Q: What does r²SCAN give for strontium on the hafnium site in monoclinic hafnium oxide (net spin 0 μB at charge 0 and 1 μB at charge -1, in a metastable form at charge 0) (remark: one charge is never the lowest (negative U); such values missed their lab check)?
A: The effective harmonic phonon energy of the q = 0 potential energy curve in the 0/-1 configuration coordinate diagram is 39 meV, the relaxation energy in charge state -1, from the equilibrium geometry of charge state 0 is 3.93 eV, the SHR in charge state -1, from the geometry of charge state 0 is 140 and the effective harmonic phonon energy of the q = -1 potential energy curve in the 0/-1 configuration coordinate diagram is 26 meV.